| crystal | symmetry | method | bulk modulus B0 [GPa] |
|---|---|---|---|
| Hg4ZnSe2Te3 | Imm2 | Stillinger-Weber (force field) | 48 |
| W2Ru2CuAl3 | #99 | PET-MAD-S 1.6 (machine-learned potential) | 169 |
| MgYIr2Ge2 | #164 | HSE06 | 127 |
| FePt4 | #87 | PBEsol | 260 |